formula & system & theory & remark & interatomic Cl-Ga distance in the activated complex (bond made by the reaction) [Å] & interatomic Si-F distance in the activated complex (bond made by the reaction) [Å] & interatomic Si-Cl distance in the activated complex (bond cleaved by the reaction) [Å] & interatomic F-Ga distance in the activated complex (bond cleaved by the reaction) [Å] & minimum possible magnitude of the TS imaginary frequency [cm⁻¹] \\
\hline
fluorinated beta-Ga$_2$O$_3$(010), 11.6 F/nm² & ligand transfer F* + SiCl(CH3)3 → Cl* + SiF(CH3)3, which hands Cl to a top Ga atom (originally bonded to 3 F and 2 O), 1.37 nm² cell & r2SCAN+rVV10 & the surface is metastable, as it has a lower form & 2.21 & 2.03 & 2.64 & 3.09 & 126 \\